{"formula": "Ca2NiSi3", "sg": "Fddd", "case": "(012) face, nonmagnetic calculation", "xc": "DFT-PBEsol", "E_surf [J m⁻²]": 1.22}
{"formula": "BaCa7Mn15BeP16", "sg": "Cm", "xc": "DFT-r2SCAN", "remark": "the magnetic order is undecided", "net spin moment [μB per atom]": 0.12}
{"formula": "Fe2Al3", "sg": "C2/m", "case": "(21-1) face", "xc": "DFT-r2SCAN", "work function Φ [eV]": 4.48}
{"formula": "BaLa27As26", "sg": "Pm-3m", "case": "(110) face", "xc": "r²SCAN+rVV10", "work function Φ [eV]": 3.05}
{"formula": "BaSrC3", "sg": "Cm", "case": "temperature: 300, carriers: electrons, doping: 19", "xc": "strained cells' stresses (r²SCAN+rVV10)", "longitudinal elastic stiffness given to AMSET [GPa]": 92}
{"formula": "TlAsO2", "sg": "Pbcm", "xc": "an optimally tuned hybrid with spin-orbit coupling", "calculated energy band gap [eV]": 3.48}
{"formula": "GaAl3O6", "sg": "R3", "xc": "r²SCAN+rVV10", "heat of formation [eV/atom]": -3.06}
{"formula": "ZrRhSb", "sg": "Pnma", "case": "(101) surface", "xc": "DFT-r2SCAN", "E_surf [J m⁻²]": 1.36}
{"formula": "Nb4Pt4In3Ga", "sg": "I-42m", "xc": "r²SCAN+rVV10", "net spin moment [μB per atom]": 0.00}
{"formula": "HfAu8", "sg": "P-31m", "xc": "revTPSS", "heat of formation [eV/atom]": -0.18}
{"formula": "Lu2Hf3N6", "sg": "C2/m", "xc": "DFT-HSE06", "calculated energy band gap [eV]": 1.40}
{"formula": "La2HgO2", "sg": "I4/mmm", "xc": "DFT-r2SCAN", "shear modulus [GPa]": 23, "tensile modulus [GPa]": 61}
{"formula": "Sr7Ti6Nb2O24", "sg": "R32", "xc": "DFT-HSE06", "net spin moment [μB per atom]": 0.00}
{"formula": "BaFeRh3As3", "sg": "Cmme", "xc": "DFT-r2SCAN", "net spin moment [μB per atom]": 0.00}
{"formula": "H6Si2C2O3", "sg": "P321", "xc": "r²SCAN+rVV10", "heat of formation [eV/atom]": -1.20}
{"formula": "PdSbO4", "sg": "P2_12_12", "xc": "DFT-r2SCAN", "density [g/cm³]": 7.07, "E_compound − E_competing phases [meV atom⁻¹]": 46, "E_coh per atom [eV/atom]": 4.01}
{"formula": "Sr2La3Ge3", "sg": "P6_3/mcm", "case": "(11-21) face", "xc": "DFT-r2SCAN", "remark": "perhaps lowered by a distortion", "E_surf [J m⁻²]": 0.80}
{"formula": "Ni6IrZn3Ga2", "sg": "P-3m1", "xc": "DFT-r2SCAN", "remark": "the magnetic order is undecided", "net spin moment [μB per atom]": 0.18}
{"formula": "Li2LaInSe4", "sg": "I-42m", "xc": "DFT-r2SCAN", "donor level depth E_C − E_D (hydrogenic model) [meV]": 48.4, "hydrogenic donor radius [Å]": 7.3, "ε_static (point-charge screening)": 20.8}
{"formula": "LiPtSb2", "sg": "P-3m1", "xc": "DFT-r2SCAN", "shear modulus [GPa]": 24, "tensile modulus [GPa]": 63}
{"formula": "YAgBr2Cl2", "sg": "Cmmm", "case": "Ca on Y's site", "xc": "the study of a defect (r²SCAN, against HSE06's band edges)", "energy of formation of the defect with the Fermi energy at the gap centre, in the growth limit that favours it [eV]": -0.26}
{"formula": "Ac2TeSe", "sg": "P6_3/mmc", "xc": "r²SCAN+rVV10", "density [g/cm³]": 7.98, "E_compound − E_competing phases [meV atom⁻¹]": 14, "E_coh per atom [eV/atom]": 5.18, "DOS at E_F [per eV per atom]": 0.26}
{"formula": "K3Mg3SbAs2", "sg": "Cmme", "xc": "r²SCAN+rVV10", "net spin moment [μB per atom]": 0.00}
{"formula": "Ba2CoNbO6", "sg": "I4/mmm", "xc": "DFT-r2SCAN", "remark": "the magnetic order is undecided", "net spin moment [μB per atom]": 0.40}
{"formula": "Zr4Sn3SiTe4", "sg": "P-42m", "xc": "DFT-r2SCAN", "V/N [Å³ per atom]": 23.7}
{"formula": "Mg8Al16O31", "sg": "R3m", "xc": "DFT-HSE06", "calculated energy band gap [eV]": 4.33}
{"formula": "Tl2HoInS4", "sg": "R-3m", "xc": "r²SCAN+rVV10", "V/N [Å³ per atom]": 24.6}
{"formula": "CsBaVO4", "sg": "Pnma", "xc": "DFT-r2SCAN", "density [g/cm³]": 4.97, "E_compound − E_competing phases [meV atom⁻¹]": -16, "E_coh per atom [eV/atom]": 5.54}
{"formula": "GeS", "sg": "Pnma", "xc": "r²SCAN+D4", "compression modulus [GPa]": 34, "measured": "GeS (alpha-SnS type, Pnma): bulk modulus = 40.7 GPa"}
{"formula": "CuIrTe2", "sg": "R3m", "xc": "optB86b-vdW", "V/N [Å³ per atom]": 23.0}
{"formula": "AgZn2ScO4", "sg": "P-3m1", "xc": "the study of doping limits (r²SCAN, against HSE06's band edges)", "p-type doping limit relative to the valence band maximum [eV]": 0.33, "CBM energy minus n-type Fermi-level pinning energy [eV]": 0.93}
{"formula": "Hf21Te6Se8", "sg": "Imm2", "case": "nonmagnetic calculation", "xc": "r²SCAN+rVV10", "V/N [Å³ per atom]": 22.5}